DFT results

HSE06 predicts that F on N's site with added H near the interface of Si3N4 on the polar faces of GaN (6.1 Å into the GaN from interface 1, the Ga face, (0001), of GaN against Si3N4) (remark: one site in one model) has a total spin magnetization in charge state +2 of 1 μB and a largest atomic Hirshfeld spin population, on Ga, charge state +2 of 0.35 μB.